Q: What does r²SCAN+rVV10 give for the Cd$_3$BeSe$_4$ (110) surface (space group #215)?
A: The semilocal electron affinity is 4.46 eV and the semilocal ionisation energy is 6.08 eV.

Task: estimate the r²SCAN+rVV10 result for the (100) surface of Al4Ge3Sb4SiO24 (space group Pmm2).
Answer: semilocal electron affinity 5.44 eV and semilocal ionisation energy 8.28 eV

Q: What does r²SCAN+rVV10 give for the Bi$_6$MoO$_9$Cl$_6$ (001) surface (space group #12)?
A: The semilocal electron affinity is 6.95 eV and the semilocal ionisation energy is 8.33 eV.

Task: estimate the r²SCAN+rVV10 result for the ordered Mg$_{0.8}$Cd$_{0.2}$Te (10-10) surface (space group #156).
Answer: semilocal electron affinity 3.71 eV and semilocal ionisation energy 5.84 eV

Task: estimate the r²SCAN+rVV10 result for the (100) surface of Be(HCO3)2 (space group C2/c).
Answer: semilocal electron affinity 1.73 eV and semilocal ionisation energy 8.14 eV

Task: estimate the DFT-r2SCAN result for the Ba$_4$Nb$_2$O$_9$ (0001) surface (space group #176).
Answer: semilocal electron affinity -0.65 eV and semilocal ionisation energy 3.47 eV

Task: estimate the r²SCAN+rVV10 result for the copper(II) chromate (021) surface (space group #62).
Answer: semilocal electron affinity 6.46 eV and semilocal ionisation energy 7.38 eV

Q: What does r²SCAN+U+rVV10 give for the LiCa$_2$Mg$_{12}$Ni$_4$AlO$_{20}$ (001) surface (space group #2)?
A: The semilocal electron affinity is 0.47 eV and the semilocal ionisation energy is 4.24 eV.

Task: estimate the DFT-r2SCAN result for the (100) surface of orthorhombic LaYO3 (space group Pnma) (remark: about 0.3 eV more on a face of like energy).
Answer: semilocal electron affinity 0.73 eV and semilocal ionisation energy 5.73 eV

Task: estimate the r²SCAN+rVV10 result for the (010) surface of Cs2LiAlAsP (space group Cmce).
Answer: semilocal electron affinity -0.25 eV and semilocal ionisation energy 1.36 eV

Task: estimate the r²SCAN+rVV10 result for the YBiO$_4$ (102) surface (space group #57) (remark: the crystal distorts in a learned potential).
Answer: semilocal electron affinity 5.95 eV and semilocal ionisation energy 7.53 eV

Task: estimate the r²SCAN+rVV10 result for the GaTi$_2$VO$_8$ (010) surface (space group #7).
Answer: semilocal electron affinity 6.60 eV and semilocal ionisation energy 8.61 eV

Task: estimate the DFT-r2SCAN result for the thulium hafnate (1-10) surface (space group #1) (remark: a learned potential puts a cut that couldn't be used 0.25 J/m² lower; 4f levels left out).
Answer: semilocal electron affinity 0.88 eV and semilocal ionisation energy 5.89 eV

Q: What does r²SCAN+rVV10 give for the Cs$_2$LiAlAs$_2$ (010) surface (space group #64)?
A: The semilocal electron affinity is -0.08 eV and the semilocal ionisation energy is 1.47 eV.

Task: estimate the r²SCAN+rVV10 result for the (0001) surface of W3MoSe8 (space group P-6m2).
Answer: semilocal electron affinity 4.06 eV and semilocal ionisation energy 4.89 eV

Task: estimate the r²SCAN+rVV10 result for the Rb$_2$LiAlAs$_2$ (120) surface (space group #59) (remark: about 0.5 eV less on a face of like energy; a learned potential puts a cut that couldn't be used 0.06 J/m² lower).
Answer: semilocal electron affinity 2.16 eV and semilocal ionisation energy 2.86 eV